Calculated properties

| Compound | Space group | Case | Theory | Result |
|---|---|---|---|---|
| HfZr3O8 | Amm2 | -0.5% biaxial strain in the (001) plane | GGA-PBE | directionally averaged hole effective mass (harmonic mean) 1.281 m₀; total energy per atom referenced to zero strain 1.111 meV atom⁻¹; avg. in-plane stress (+ = tension) -2.731 GPa |
| GeRu4Si3 | R3, no. 146 | under biaxial strain of +3% in the (0001) plane | GGA-PBEsol | cell volume per atom 13.8 A^3/atom |